ωB97M-V/SMD//B3LYP-D4 with no outer waters predicts that aqueous [Cd(C2H4O7P2)(H2O)4]²⁻ (distorted octahedral, singlet, ligand bound by 2 phosphoryl O, protonated at alcohol O; ligand, in any protonation state: 1-hydroxyethane-1,1-diphosphonate) has an intrinsic atomic orbital charge on Cd of 1.57 e, an intrinsic atomic orbital charge on the 1-hydroxyethane-1,1-diphosphonate ligand of -3.52 e, a mean intrinsic atomic orbital charge per water ligand of -0.01 e and an intrinsic atomic orbital charge on the most positive H of 0.431 e.

ωB97M-V/SMD//B3LYP-D4 with no outer waters predicts that [Cd(OH)2(H2O)3](aq) (distorted square-based pyramidal, singlet spin state) has an intrinsic atomic orbital charge on Cd of 1.53 e, a mean intrinsic atomic orbital charge per water ligand of 0.04 e, a mean intrinsic atomic orbital charge per hydroxide ligand of -0.82 e and an intrinsic atomic orbital charge on the most positive H of 0.425 e.

ωB97M-V/SMD//B3LYP-D4 with no outer waters predicts that the aqueous [Cd(C6H5O7)(H2O)5]⁻ ion (capped trigonal prismatic, singlet, ligand bound by 1 alcohol OH and 1 carboxyl O, protonated at coordinated alcohol O; ligand, in any protonation state: citrate) has an intrinsic atomic orbital charge on Cd of 1.59 e, an intrinsic atomic orbital charge on the citrate ligand of -2.65 e, a mean intrinsic atomic orbital charge per water ligand of 0.01 e and an intrinsic atomic orbital charge on the most positive H of 0.427 e.

ωB97M-V/SMD//B3LYP-D4 with no outer waters gives aqueous [Cd(C3H4N2)(H2O)5]²⁺ (octahedral, singlet, ligand bound by 1 ring N, protonated at ring N; ligand, in any protonation state: pyrazole) an intrinsic atomic orbital charge on Cd of 1.58 e, an intrinsic atomic orbital charge on the pyrazole ligand of 0.10 e, a mean intrinsic atomic orbital charge per water ligand of 0.06 e and an intrinsic atomic orbital charge on the most positive H of 0.433 e.